{"compound": "TiNb2TaC4", "space_group": "P2/m", "system": "+0.8% biaxial strain in the (010) plane", "method": "optB86b-vdW", "density of states within about 0.2 eV of the Fermi energy [states/eV per atom]": 0.354}
{"compound": "W3NbS4Te4", "space_group": "P3m1", "system": "+2.4% biaxial strain in the (0001) plane, other dimensions held", "method": "r²SCAN+D3(BJ)", "remark": "doubtful", "density of states within about 0.4 eV of the Fermi energy [states/eV per atom]": 0.222}